We ran DFT (PBE) on ordered Mg0.5Zn0.5CuO2 (Pmmm) and found that its formation energy is -1.24 eV/atom. When LaAgCu (P-6m2) is calculated with DFT (LDA) (remark: doubtful: it includes the strain energy of another functional's geometry), the formation energy is -0.15 eV/atom. When vanadium disulfide (Pbcn) is calculated with DFT (PBEsol), the formation energy is -0.91 eV/atom. When MnFeCo6 (P4/mmm) is calculated with PET-OMat-S (machine-learned potential), the formation energy is 0.04 eV/atom. When HfZrV2O8 (C222) is calculated with DFT (PBEsol), the formation energy is -2.90 eV/atom. We ran DFT (PBEsol) on Mo3TaS8 (P-6m2) (remark: doubtful: it includes the strain energy of another functional's geometry) and found that its formation energy is -1.17 eV/atom. When MnZrO2Br2 (Pmm2) is calculated with rev-vdW-DF2, the formation energy is -2.17 eV/atom. We ran DFT (PBE) on ordered Ta0.25Nb0.75C (Pm-3m) and found that its formation energy is -0.63 eV/atom. We ran DFT (r2SCAN) on CdGePAs (R3m) and found that its formation energy is 0.04 eV/atom. When AgAuSn6Bi2 (C2) is calculated with DFT (PBE) (remark: doubtful: it includes the strain energy of another functional's geometry), the formation energy is 0.05 eV/atom. When germanium monoxide (Cmc21) is calculated with MACE-MPA-0 (machine-learned potential) (remark: doubtful: it includes the strain energy of another functional's geometry), the formation energy is -1.13 eV/atom. In experiments on GeO (phase not stated), the formation enthalpy is -248.9 kJ/mol, or -1.29 eV/atom (anhydrous black form). When Hf4Ti2CN5 (P-3m1) is calculated with DFT (PBE) (remark: doubtful: it includes the strain energy of another functional's geometry), the formation energy is -1.43 eV/atom. When PtAgCuGa (Pmmm) is calculated with DFT (r2SCAN) (remark: doubtful: it includes the strain energy of another functional's geometry), the formation energy is -0.22 eV/atom. We ran DFT (r2SCAN) on InGaSbBi (R3m) (remark: doubtful) and found that its formation energy is -0.08 eV/atom. When ScCuCr2S4 (P4/mmm) is calculated with RPBE (remark: doubtful: it includes the strain energy of another functional's geometry), the formation energy is -0.56 eV/atom. When Dy3AlN (Pm-3m) is calculated with DFT (PBEsol), the formation energy is -0.91 eV/atom. We ran PET-OMAD-S (machine-learned potential) on SnCdTeSe (C2) and found that its formation energy is -0.35 eV/atom. We ran vdW-DF-C09 on CoAgSi2 (Pmn21) (remark: doubtful: it relaxed to a cell whose proportions differ from the given one's by over 8%) and found that its formation energy is 0.01 eV/atom. When BaSc2ZrO6 (P21/c) is calculated with DFT (PBEsol), the formation energy is -3.28 eV/atom. When clinopyroxene magnesium metagermanate is calculated with DFT (r2SCAN) (remark: doubtful: it includes the strain energy of another functional's geometry), the formation energy is -2.37 eV/atom. Experimentally, MgGeO3 (phase not stated) has a formation enthalpy of -1208.3 kJ/mol (298 K). We ran MACE-MPA-0 (machine-learned potential) on ordered LiTa0.5Nb0.5O3 (Pmm2) and found that its formation energy is -2.70 eV/atom. We ran DFT (PBEsol) on Fe2OSe (Cmmm) and found that its formation energy is -0.49 eV/atom. When MgScGaC2 (P-4m2) is calculated with DFT (PBEsol), the formation energy is 0.53 eV/atom. When LaY3Al8 (I-42d) is calculated with DFT (PBE), the formation energy is -0.52 eV/atom.